Within transition-state theory on HSE06-D3(BJ)//r2SCAN+rVV10, the reaction SiHCl2* → SiCl2* + H* (decomposition of an adsorbed fragment; the group's H moves to a surface Si atom that is three or more bonds from its site, and its Si atom bonds to a surface Si atom that is two bonds from its site) at the two atoms of one dimer (Si-SiHCl2 and Si-H) on clean Si(001)-(2×1) apart from the reaction site (2.36 nm² simulation cell) (remark: r2SCAN+rVV10 missed its lab check on barriers; a lower path may exist) is found to have a log10(k/s⁻¹) from the start of the reaction path at 400 °C of 0.6, a log10(k/s⁻¹) from the start of the reaction path at 600 °C of 3.3, a log10(k/s⁻¹) from the start of the reaction path at 800 °C of 4.9 and a log10(k/s⁻¹) from the start of the reaction path at 1000 °C of 6.1.